Co4RhAl5 (P4/mmm) by r²SCAN => Co 3d orbital occupancy per atom 8.1, mean energy of the filled cobalt 3d states measured from the Fermi level -1.89 eV, Rh 4d orbital occupancy per atom 8.5, mean energy of the filled rhodium 4d states measured from the Fermi level -3.38 eV, Al 3p orbital occupancy per atom 2.3, mean energy of the filled aluminum 3p states measured from the Fermi level -4.37 eV
Ba8Ga2Ge (C2/m) by r²SCAN => C46 0.5 GPa
triclinic CuNi₂Ti₃(PO₄)₆ (P1, no. 1) by r2SCAN+U => calculated band-gap energy 1.01 eV
orthorhombic ZrSnTe₃ (Pnma, no. 62), Mössbauer hyperfine parameters of 119Sn by r2SCAN+rVV10 => Sn isomer shift relative to CaSnO₃ or SnO₂ 3.26 mm/s, QS(Sn) 0.64 mm/s, Sn-site Vzz -7.19 ×10²¹ V/m², quadrupole asymmetry parameter for tin 0.67
monoclinic Ba₆AsP₂O (P2₁/c, no. 14) by r2SCAN+rVV10 => net magnetization 0.10 μB/atom
monoclinic FeAl₂Cl₈ (C2/m, no. 12) by r2SCAN+U+rVV10 shifted to the HSE06 gap => refractive index at 589 nm for light polarized along b 1.71, refractive index at 589 nm at 33° to the c axis 1.75, 589 nm refractive index along an indicatrix axis inclined at 29° to a 1.76
monoclinic V₂NiSi₂ (C2/m, no. 12) by r²SCAN => net magnetization 0.00 μB/atom
cubic LaIr₄In (F4̄3m, no. 216) by r²SCAN => interband imaginary permittivity ε″ at 3 eV 15, interband imaginary permittivity ε″ at 5 eV 10
LaIrO3 (Pnma) by r²SCAN => average QTAIM atomic volume of La 17.0 Å³, average QTAIM atomic volume of Ir 13.3 Å³, average QTAIM atomic volume of O 11.1 Å³
rhombohedral TeSe₂ (R3̄m, no. 166) by r2SCAN+rVV10 => splitting of the top two valence bands 0.26 eV
orthorhombic Ca₂Rh₃Ir₂B₄ (Fmmm, no. 69) by r²SCAN => K0 183 GPa
triclinic C₂₆H₂₀Mn₂N₄O₁₂P₂ (P1̄, no. 2) by r2SCAN+rVV10 => shortest Mn–O bond length 2.12 Å